Formula  Space group  Theory  Formation energy per atom [eV/atom]
AcWN3  R3c, #161  DFT-r2SCAN  -1.20
Pd2In3Sn  C222_1, #20  DFT-r2SCAN  -0.45